First-principles data

When SnGe (space group F-43m) (at 2 GPa) is calculated with GGA-PBEsol, the density of states within about 0.2 eV of the Fermi energy is 0.031 states/eV per atom.

We ran GGA-PBEsol on ZrRuGe2Si2 (space group C2) (uniaxial strain ε = -2% along [010]) and found that its lattice constant a is 4.838 angstrom, its unit cell dimension b is 8.202 angstrom, its length of lattice vector c is 5.118 angstrom, its mass per unit volume is 7.285 g/cm³, its mean NN distance is 2.647 angstrom and its shortest Zr–neighbor distance in the first coordination shell is 2.650 angstrom.